Calculated properties

| Compound | Case | Method | Remark | Result |
|---|---|---|---|---|
| amorphous InGaZnO4 of low density (4.75 g/cm³) | O atom (bonded to 2 In and 1 Zn at 1.93 to 2.12 Å), defect-free, quenched sample 4 | LAK on r2SCAN geometries | such values missed their lab check; a learned potential made the glass | quadrupole coupling C_Q of ¹⁷O 4.53 MHz |
| amorphous mixed oxide of indium, gallium and zinc in the atomic proportions 2:3:1 | O atom (of a hydroxyl; neighbours Ga at 1.88 Å (which has 5 O), In at 2.21 Å (6 O); H at 0.971 Å; 0.97 Å from the defect) at interstitial H (charge +1; as a hydroxyl; nearest metals Ga at 2.4 Å, In at 2.4 Å, Zn at 2.5 Å, Ga at 2.6 Å and Ga at 2.9 Å) | LAK on r2SCAN geometries | such values missed their lab check; a learned potential made the glass; the sign means little, as η is near 1 | quadrupole coupling C_Q of ¹⁷O 6.90 MHz; field-gradient asymmetry η 0.97 |